compound, system, theory, remark, E_vac(with adsorbate) − E_vac(without adsorbate) [eV]
amorphous SiO2 surface with OH at an areal density of 4.1 nm⁻², "adsorbed product of the step O-H* + O-Zr(C5H5)(NMe2)2* → (O)2Zr(C5H5)(NMe2)* + HNMe2 (earlier: ZrCp(NMe2)3 binds at O-H and loses NMe2 as HNMe2), adsorption density 0.69 nm⁻²", r2SCAN on r2SCAN+rVV10 geometries, "one small patch, and a learned potential made the glass; the surface is metastable, as it has a lower form; the product may have lower forms", -0.76